{"compound": "BaCo2Si", "space_group": "P63/mmc", "method": "DFT (PBEsol)", "mean distance to the closest neighbouring atom [Å]": 2.497, "a-axis lattice constant [Å]": 4.029, "average distance from the Co site to its 6 nearest neighbors [Å]": 2.350}
{"compound": "H4Hg2N2BrCl", "space_group": "Pmm2, no. 25", "method": "DD-r2SCANH", "calculated direct gap E_g,dir [eV]": 4.618}